Calculated properties

With ωB97M-V//ωB97X-D3(BJ), we obtain for the gas-phase dissociation C2F2 → C2F + F (parent molecule: difluoroacetylene) (remark: not checked against measurements) a bond dissociation energy (BDE) at 0 K of 5.35 eV.